DFT results

ordered HfAuIn$_{0.25}$Ga$_{0.75}$ (P$\bar{4}$3m), under 2 GPa; hybrid DFT (HSE06); calculated band gap: 0.76 eV
BaLaZn$_{3}$In (P3m1); MACE-MPA-0 (machine-learned potential); bulk modulus: 36 GPa
CuGaS$_{2}$ (R$\bar{3}$m); DFT (PBEsol); formation energy: -0.40 eV/atom
InAl$_{2}$As$_{3}$ (Imm2); PET-OMAD-S (machine-learned potential); volume: 24.5 Å³/atom
LiLaTe$_{2}$ (R$\bar{3}$m); SevenNet-l3i5 (machine-learned potential); lowest optical phonon at the zone centre (negative if imaginary): -25.09 cm⁻¹
Ni$_{3}$In (Pm$\bar{3}$m); DFT-LDA; density of states within about 0.2 eV of the Fermi level: 1.158 states/eV per atom; mean Fermi velocity: 2.143 10⁵ m/s; spin polarisation near the Fermi level: -40.28 %; largest spin moment on one atom: 0.223 μB
CaHfIrAl (F-43m); BEEF-vdW; electron effective mass: 0.90 m_e
BaHfAs$_{2}$O$_{8}$ (C2/m); HSE12+SOC; calculated band gap: 6.68 eV
TaVN$_{2}$ (Cmc2$_{1}$); DFT (PBEsol); shear modulus (Hill average): 249.1 GPa; Young's modulus (Hill average): 605.9 GPa; Poisson's ratio (Hill average): 0.216; longitudinal speed of sound in a polycrystal: 7.816 km/s; transverse speed of sound in a polycrystal: 4.702 km/s; elastic Debye temperature: 729.0 K
WIrCuAl3 (P2/m); SevenNet-0 (machine-learned potential) (remark: doubtful: it relaxed to a cell whose proportions differ from the given one's by over 8%); formation energy: -0.26 eV/atom
Rb$_{3}$CuI$_{2}$ (Immm), ε$_{biax}$ = +1.5% in the (001) plane; hybrid DFT (HSE06); calculated band gap: 2.67 eV
WV2C2 (R-3m); DFT (r2SCAN); lowest optical phonon at the zone centre (negative if imaginary): 163.2 cm⁻¹